(110) Ag$_{2}$ScZn surface [P4mm], 7.0 Å thick film
functional: DFT (r2SCAN)
mean nearest-neighbour (NN) spacing: 2.763 Å
separation of the film's two opposite outermost atomic planes: 4.891 Å
closest atom–atom distance: 2.669 Å

BaLa2Co [R-3m], (11-20) surface, 8.1 Å film
functional: vdW-DF2
remark: doubtful: it includes the strain energy of another functional's geometry
surface energy: 0.63 J/m²